Simulation summary

We ran r2SCAN on Ba2Cu2Zn3 (C2/m, No. 12) and found that its L* (CIELAB colour) is 81, its redness (a*) is 0.00, its b* value is 3 and its C* (CIELAB color) is 3.